Calculated properties

Task: estimate the r2SCAN+rVV10 result for Na3Ce2PuTe6 (space group C2/m).
Answer: effective density of states in the valence band at 300 K 1.5e+21 cm^-3, separation of the two highest valence bands in the VBM spin channel 0.00 eV and absolute energy difference between the majority- and minority-spin VBMs 0.80 eV